DFT results

Calculations on Ba$_{2}$Ga$_{3}$Si (space group P6/mmm, hexagonal) with PET-OMat-S (machine-learned potential) yield a bulk modulus B$_{0}$ of 39 GPa. Calculations on Ga$_{2}$S$_{5}$ (space group I4/m, tetragonal) with DFT-r2SCAN (remark: doubtful: two programs disagree under PBEsol) yield a nearest-neighbor distance averaged over all atoms of 2.318 Å. With PET-OMAD-S (machine-learned potential), we obtain for In$_{3}$Ga$_{3}$As$_{2}$P$_{4}$ (space group Pmm2, orthorhombic) a bulk modulus B$_{0}$ of 66 GPa. Calculations on TiPtCu$_{2}$ (space group I4/mmm, tetragonal) with DFT-HSE06 yield a computed band gap of 0.00 eV. Calculations on TaNb2VN4 (space group P3m1) with PET-MAD-S 1.6 (machine-learned potential) yield a volume per atom of 10.3 A^3/atom. Calculations on Cu$_{2}$NiSiS$_{3}$Te (space group Cm, monoclinic) with HISS yield a highest spin moment of any atom of 1.604 μB. Calculations on MnPt$_{5}$ (space group Cmmm, orthorhombic) ((010)-plane biaxial strain: +2%, cell clamped out of plane) with DFT-PBEsol yield a frequency of the lowest Γ-point optical mode (negative values denote imaginary frequencies) of 91.11 1/cm. With DFT-r2SCAN, we obtain for ordered Hg$_{0.2}$Zn$_{0.8}$S (space group I-4m2, tetragonal) a unit-cell edge length a of 3.865 Å, a lattice constant c of 27.75 Å, a crystallographic density D$_{x}$ of 4.987 g/cm³ and a nearest-neighbor distance averaged over all atoms of 2.359 Å. With TM, we obtain for MgRuIrGe (space group F-43m, cubic) a formation energy from the elements of -0.36 eV/atom. With DFT-r2SCAN, we obtain for In4SiO8 (space group C2/m) (remark: doubtful: two programs disagree under PBEsol) a unit-cell edge length a of 13.22 Å. Calculations on CrB-type yttrium monosilicide (under uniaxial strain of +1.6% in the [100] direction) with OFR2 yield a volume per atom of 21.5 A^3/atom. With r2SCAN+D3(BJ), we obtain for Sr$_{2}$CaMgO$_{4}$ (space group I-4m2, tetragonal) an average high-frequency dielectric constant of 3.505, a polarization-averaged long-wavelength refractive index of 1.872 and an optical birefringence (extraordinary minus ordinary) of -0.021. Calculations on CuPdAs (space group F-43m, cubic) with SOGGA yield a formation energy from the elements of -0.09 eV/atom. With DFT-r2SCAN, we obtain for Si$_{9}$C (space group R3m, rhombohedral) a frequency of the lowest Γ-point optical mode (negative values denote imaginary frequencies) of 88.69 1/cm. Calculations on MgCu2GeSeTe3 (space group Cm) (on the lattice of MgCu2SiSeTe3) with DFT-r2SCAN (remark: without LO-TO splitting) yield a highest optical phonon frequency at Γ of 284 1/cm. Calculations on Cd$_{3}$Zn$_{3}$SeTe$_{5}$ (space group P3m1, trigonal) (under uniaxial strain of +1% in the [0001] direction) with Stillinger-Weber (force field) yield a frequency of the lowest Γ-point optical mode (negative values denote imaginary frequencies) of 27.56 1/cm. With DFT (LDA), we obtain for ordered Mo$_{0.5}$W$_{0.5}$O$_{2}$ (space group P-42$_{1}$m, tetragonal) a computed band gap of 0.00 eV. Calculations on NaRhS2 (space group R-3m) with DFT-PBEsol yield a bulk modulus B$_{0}$ of 72 GPa. With DFT-r2SCAN, we obtain for TiCoSi (space group P4/nmm) (at 15 GPa) a volume per atom of 12.2 A^3/atom. With PET-MAD-S 1.6 (machine-learned potential), we obtain for ordered SiTe$_{1.5}$S$_{0.5}$ (space group C2, monoclinic) a transverse elastic wave velocity in the polycrystal of 1.832 km/s and a Debye temperature Θ$_{D}$ from the average sound velocity of 191.8 K. Calculations on YTi$_{2}$InC (space group P4/mmm, tetragonal) with rev-vdW-DF2 yield a volume per atom of 17.7 A^3/atom. Calculations on ZrHfAg (space group P4/nmm) with DFT-HSE06 yield a volume per atom of 21.3 A^3/atom. Calculations on CsRb3Fe2O4 (space group Amm2) with DFT-r2SCAN yield a crystallographic density D$_{x}$ of 3.955 g/cm³, a nearest-neighbor distance averaged over all atoms of 2.225 Å, a unit-cell edge length a of 5.809 Å, a cell parameter along the b axis of 5.820 Å, a lattice constant c of 14.03 Å and an average Fe-site bond length (2 nearest neighbors) of 1.747 Å. Calculations on TeSeO$_{6}$ (space group R-3, rhombohedral) (under uniaxial strain of +2.4% in the [0001] direction) with r2SCAN+D3(BJ)-ATM yield a strain energy per atom of 4.933 meV/atom and a uniaxial stress (tension positive) of 6.464 GPa.